Computed values

a-InGaZnO (In:Ga:Zn = 1:4:1), O atom (bonded to 3 In and 1 Ga; 2.83 Å from the defect) at an O vacancy (charge 0; the missing O was bonded to 2 Ga; nearest metals Ga at 1.7 Å, Ga at 1.7 Å, Zn at 2.7 Å, Ga at 2.9 Å and Zn at 3.1 Å) by r2SCAN (remark: such values missed their lab check; a learned potential made the glass) -> ¹⁷O quadrupolar coupling constant C_Q 2.23 MHz, asymmetry parameter η of the electric field gradient tensor 0.18
aqueous cleavage of the Si-Si bond of SiH(NH2)2-SiH3 (a cluster model of silicon-rich nitride) by water, +3 explicit H2O, pure H2O, associative by LC-ωPBE-D3(BJ)/SMD//B3LYP-D4 (remark: this method missed its lab check; the change with temperature is unreliable) -> log10 of the pseudo-first-order Eyring rate constant per bond in s⁻¹ at 80 °C in pure water 1.4, log10 of the pseudo-first-order Eyring rate constant per bond in s⁻¹ at 160 °C in pure water 2.0
third TS of aqueous Si–N bond scission by H₃PO₄ in SiF₃-NHSiH₃ (a molecular model of silicon nitride), 1 further explicit water, etchant at 1 mol/L, associative path; at this point: Si-O forms by ωB97M-V/SMD//B3LYP-D4 -> Si-N Wiberg bond order (bond to the leaving group) 0.47, IAO partial charge of the central Si 2.01 e, charge of the departing N atom in the intrinsic atomic orbital basis -0.94 e, WBI of the forming Si–O bond 0.05
a-InGaZnO (In:Ga:Zn = 1:1:2), O atom (bonded to 1 In, 1 Ga and 2 Zn; 2.67 Å from the defect) at interstitial H (charge -1; as H on metal; nearest metals Zn at 1.6 Å, Zn at 1.9 Å, Ga at 2.5 Å, Zn at 2.6 Å and Ga at 3.0 Å) by LAK on r2SCAN geometries (remark: such values missed their lab check; a learned potential made the glass; usually not the lowest form at this charge; the sign means little, as η is near 1) -> ¹⁷O quadrupolar coupling constant C_Q -3.15 MHz
N/Cu(110) at a coverage of 1.4 atoms/nm², recoil ejection of N from the surface, topmost N, bonded to 5 Cu atoms of the slab, initial velocity along the outward normal, 0.72 nm² supercell, T = 0 K by r2SCAN molecular dynamics (remark: this method missed its lab check on differences between elements' cohesive energies) -> minimum recoil kinetic energy needed to escape the surface 4.66 eV, recoil threshold in units of the frozen-atom removal energy 1.03
clean bixbyite In₂O₃(111) surface, N atom (bonded to 2 H and C, and to In of the surface; donating an H bond to O) of intact adsorbed aniline, adsorption density 0.56 nm⁻² by HSE06 ΔSCF on r2SCAN+rVV10 geometries (remark: not checked against measurements) -> N 1s binding energy minus that of N bonded to 2 H and C in gas-phase aniline 0.17 eV
α-cristobalite SiO₂(101) surface with 4.9 single silanols/nm², etch step (*O)2GeF2 + HF(g) + H2O(g) → (*O)GeF3 + *OH + H2O(g) (HF breaking the Ge-O back bond, with H2O as the proton's relay; once the site has reacted with 1 HF; Ge in place of the reacting Si atom), in-plane cell area of 1.63 nm² by RPBE//r2SCAN+rVV10 (remark: r2SCAN+rVV10 missed its lab check on barriers; the saddle may be that of another motion) -> activation barrier relative to the adsorbed reactants 1.40 eV, ΔE_TS vs. isolated reactants 0.57 eV, ΔE‡_rev (adsorbed products → TS) 1.05 eV, overall activation energy (maximum energy rise from any state to any later state, desorption included) 1.40 eV
alpha-Ti (No. 194), Ti-vacancy-assisted migration of Ti-site Pt, path: the lowest for long-range travel within one plane by RPBE -> migration energy barrier 0.84 eV
H₂/RuAl(110) with mixed Al/Ru termination by optB88-vdW//rev-vdW-DF2 (remark: the same calculation in rev-vdW-DF2 missed its lab check on binding energies) -> harmonic free energy of adsorption at 10 Pa and 200 °C 0.25 eV, harmonic free energy of adsorption at 10 Pa and 300 °C 0.44 eV, harmonic free energy of adsorption at 10 Pa and 400 °C 0.63 eV
Mo-site Cl substitution at the coincidence interface joining tetragonal MoSi₂(110) to TiN(001), substitution at the most open Mo site, coverage one solute per 1.06 nm², 6 and 12 surface cells matched, relative rotation 1.7°, TiN strained 2.7% and -3.8% by r2SCAN (remark: not checked against measurements; an idealized interface, with no sites tried inside the TiN; the solute relaxes over 1 Å off that site) -> E_seg relative to a substitutional site in bulk MoSi₂ (negative if bound) -4.69 eV
oxygen vacancy near the a-Hf₀.₅Zr₀.₅O₂/a-SiO₂ interface, 1.9 Å into the amorphous Hf0.5Zr0.5O2 from interface 1, total charge +1, reaction: H in the O vacancy → the vacancy + H on a nearby anion by r2SCAN (remark: one path at one site in one model; not checked against measurements) -> energy barrier from the initial state to the transition state 2.83 eV
reaction Rh(CH2CHCHCH2)(Cp)* → Rh(Cp)* + CH2CHCHCH2* on Rh(211) precovered with 7.9 O per nm², A = 1.78 nm² by optB88-vdW//rev-vdW-DF2 (remark: the same calculation in rev-vdW-DF2 missed its lab check on clean surfaces' barriers; the surface itself rearranges; the layer rearranges into a higher form than its reference, and a lower one may exist; only an estimate, as no saddle converged; it binds differently on the clean surface) -> coverage-induced shift of the transition-state energy from its clean-surface value, both relative to the gas phase 2.06 eV
one Cd adatom on free-standing monolayer h-BN with a Stone-Wales defect, as adsorbed, incident from above by r2SCAN+rVV10 (remark: the atom heals the defect) -> Q_B(Cd) 0.03 e, Hirshfeld moment on Cd 0.00 Bohr magnetons, total spin magnetic moment 0.0 Bohr magnetons, distance of closest approach between Cd and N atoms 3.56 Å, distance of closest approach between Cd and B atoms 3.58 Å
bare Al(111), N atom (in C6H18N3Sn; bonded to 2 C and Sn) of reacted Sn(NMe2)4 (split into C6H18N3Sn (on Al) and C2H6N (on Al)), coverage 0.91 per nm² by r2SCAN ΔSCF on r2SCAN+rVV10 geometries (remark: not checked against measurements; other products may be lower) -> initial-state ΔBE of N 1s (reference: N bonded to 2 C and Sn in Sn(NMe2)4 vapor, work function of the adsorbate-free surface added) 0.31 eV
first transition state in the aqueous cleavage of the Ge-Ge bond of Ge(GeH3)(OH)2-GeH3 (a cluster model of germanium) by F⁻, 6 further explicit waters, etchant at 1 mol/L, associative path; at this point: Ge-F forms by ωB97M-V/SMD//B3LYP-D4 -> bond order (Wiberg) of the Ge–Ge linkage to the departing fragment 0.93, IAO partial charge of the central Ge 0.94 e, charge of the departing Ge atom in the intrinsic atomic orbital basis 0.25 e, WBI of the forming Ge–F bond 0.13
β-Ga₂O₃ (No. 12), Nb(Ga) center, charge +1, spin 1/2, on the Ga site with 6 O at a mean 2.00 Å, about Cs symmetry, nucleus: Ga with 6 O at 1.92 to 2.08 Å, 3.12 Å from the atom with the most spin, mean of 2 alike by r2SCAN on HSE06 geometries -> ⁶⁹Ga quadrupolar coupling constant C_Q 8.06 MHz, spin density integrated over the atom's Voronoi cell 0.015 electrons